formula; theory; remark; result
a single W adatom on Ta(100); r²SCAN+rVV10; this method missed its lab check on barriers; "lowest hopping diffusion barrier 1.500 eV; exchange diffusion barrier with a surface atom 2.092 eV"
individual Mn adatom on Cu(110) at +1.5% (tensile) in-plane biaxial strain; DFT-PBEsol; not checked against measurements; "lowest hopping diffusion barrier 0.152 eV; activation energy for adatom hopping in the second easiest direction 1.254 eV; exchange diffusion barrier with a surface atom 0.232 eV"
a single Mg adatom on Al(100); RPBE; the same calculation in r2SCAN+rVV10 missed its lab check on barriers; "lowest hopping diffusion barrier 0.430 eV; exchange diffusion barrier with a surface atom 0.231 eV"
single tantalum atom on the (110) face of iridium; DFT-PBEsol; the same calculation in r2SCAN+rVV10 missed its lab check on barriers; "lowest hopping diffusion barrier 0.866 eV; activation energy for adatom hopping in the second easiest direction 2.186 eV; exchange diffusion barrier with a surface atom 0.893 eV"
single yttrium atom on the (100) face of rhodium; RPBE; the same calculation in r2SCAN+rVV10 missed its lab check on barriers; lowest hopping diffusion barrier 0.474 eV
isolated Zn adatom on F-covered Si(111) (F bound 1:1 to the top-layer Si atoms); HSE06//r²SCAN+rVV10; "the same calculation in r2SCAN+rVV10 missed its lab check on barriers; an idealized termination"; lowest hopping diffusion barrier 0.006 eV